First-principles data

| compound | space group | functional | result |
|---|---|---|---|
| Mn₂NiZn | P4mm, No. 99 | r²SCAN | ⟨ε_2^inter⟩ (800–2500 nm) 26 |
| Fe₂Rh₃Pd₂ | Cmmm, No. 65 | r²SCAN | resistivity–mean free path product along the worst axis 123 ×10⁻¹⁶ Ω m² |